Calculated properties

With GGA-PBEsol, we obtain for CuGaSSe (P3m1, trigonal) (+0.75% uniaxial strain along [0001]) a length of lattice vector a of 3.843 Å, a cell parameter along the c axis of 6.350 Å, a mass density of 4.995 g/cm³, a ⟨dNN⟩ of 2.301 Å, a minimum distance from Se to its nearest neighbors of 2.346 Å and a d_max from Se to its first coordination shell of 2.347 Å. Calculations on Ba₃HfSn₂O₉ (P4/mmm, tetragonal) (-3% biaxial strain in the (001) plane) with optB88-vdW yield a volume per atom of 14.2 A^3/atom. Calculations on CdFeO₂ (P4/mmm, tetragonal) with HSE yield a computed energy band gap of 0.00 eV. Calculations on cubic Cs₃Sb with GGA-PBE yield a softest optical mode frequency at q = 0 (negative if unstable) of 33.77 cm^-1. Calculations on RhNiAl2 (P4/mmm) (-2.4% biaxial strain in the (001) plane) with GGA-PBEsol yield a softest optical mode frequency at q = 0 (negative if unstable) of 154.0 cm^-1. With MACE-MPA-0 (machine-learned potential), we obtain for ScInGa2O6 (Cm) an enthalpy of formation of -2.27 eV atom⁻¹. Calculations on In2GaN3 (Cm) with GGA-PBE yield a volume per atom of 14.5 A^3/atom. Calculations on InAlN₂ (R3m, rhombohedral) (at 8 GPa) with GGA-PBEsol yield a computed energy band gap of 0.93 eV. Experiment gives Al0.5In0.5N (alloy, wurtzite, P63mc) an optical gap of 2.56 eV (film, sputtered on sapphire, degenerate n-type 10^20-10^21 cm-3, Burstein-Moss shifted). Calculations on Zr₄CP₄ (I4/mmm, tetragonal) with PET-OMAD-S (machine-learned potential) yield a volume per atom of 23.6 A^3/atom. With LDA, we obtain for SiC (P6̄m2, hexagonal) (remark: doubtful: it includes the strain energy of another functional's geometry) an enthalpy of formation of 1.00 eV atom⁻¹. Experiment gives SiC (cubic, F-43m) a formation enthalpy of -66.9 kJ/mol (298 K). With TPSS, we obtain for cubic perovskite LaMnO₃ (at 2 GPa) a magnetic moment per atom of 0.73 μB/atom. Calculations on Zn₂PbTe₃ (P3m1, trigonal) with rev-vdW-DF2 yield a volume per atom of 33.9 A^3/atom. With optB86b-vdW, we obtain for monoclinic HfO₂ (P2₁/c, monoclinic) (-1% biaxial strain in the (100) plane) a me* of 1.52 mₑ. Calculations on Hg5S3Te2 (I4/mmm) with r²SCAN yield a computed energy band gap of 0.00 eV. With GGA-PBEsol, we obtain for Mg₂CdZn₃O₆ (Cm, monoclinic) (-2.25% uniaxial strain along [001]) (remark: doubtful) a static relative permittivity of 8.9. With GGA-PBE, we obtain for TaNbC₂ (P6̄m2, hexagonal) an enthalpy of formation of -0.59 eV atom⁻¹. Calculations on Ba₃ZrTi₂O₉ (Cmmm, orthorhombic) (+3% uniaxial strain along [100], other dimensions held) with GGA-PBE yield a ⟨dNN⟩ of 2.186 Å, a minimum distance from O to its nearest neighbors of 1.995 Å and a d_max from O to its first coordination shell of 2.152 Å. With r²SCAN, we obtain for InCuSnBi (P3m1, trigonal) a DOS near EF (about ±0.2 eV) of 0.493 states/eV per atom. Calculations on Pb₂HfTiO₆ (Pmm2, orthorhombic) (-0.8% biaxial strain in the (001) plane) with MACE-MPA-0 (machine-learned potential) yield a total energy per atom referenced to zero strain of 1.000 meV per atom and a half-trace of the in-plane stress tensor (compression negative) of -1.356 GPa. Calculations on Li8SiGeO8 (Amm2) (+0.5% uniaxial strain along [010]) with r²SCAN yield a computed energy band gap of 5.09 eV. Calculations on w-InN (+2% biaxial strain in the (0001) plane) with GGA-PBEsol yield an out-of-plane strain ε⊥ for the (0001) orientation of -1.626 %. With MACE-MPA-0 (machine-learned potential), we obtain for HfZr₃Si₃Ge (Pm, monoclinic) an enthalpy of formation of -0.88 eV atom⁻¹. With GGA-PBEsol, we obtain for Na₂CaOF₂ (P4/mmm, tetragonal) (+1% biaxial strain in the (001) plane) a total energy per atom referenced to zero strain of 0.701 meV per atom and a half-trace of the in-plane stress tensor (compression negative) of 0.983 GPa. Calculations on LaF3 (Pnma) (-1% uniaxial strain along [100]) with HSE06+D3(BJ)-ATM yield a computed energy band gap of 9.70 eV. Experiment gives unstrained LaF3 (P-3c1) a band gap of 9.7 eV.